Compound, Space group, System, Functional, D(E) averaged from about 0.2 eV below to about 0.2 eV above EF [states/eV per atom], Average band velocity magnitude at EF [10⁵ m/s], Elastic strain energy [meV/atom], Direction-averaged in-plane stress σip (positive for tension) [GPa]
1T-TiTe2, P-3m1, biaxially strained by -0.8% in the (0001) plane, r2SCAN+rVV10, 0.428, 4.059, 1.021, -0.726